Calculated properties

At the r2SCAN meta-GGA level, Pt₆CaB₂ [P6/mmm, hexagonal] shows an elastic stiffness constant C11 of 276 GPa, an elastic stiffness constant C12 of 135 GPa, an elastic stiffness constant C13 of 99.7 GPa, an elastic stiffness constant C33 of 420 GPa and an elastic stiffness constant C44 of 17.6 GPa.
According to r2SCAN meta-GGA, VCoPt2 [P4/mmm] has a closest Co–Pt contact distance of 2.69 Å and a closest V–Pt contact distance of 2.69 Å.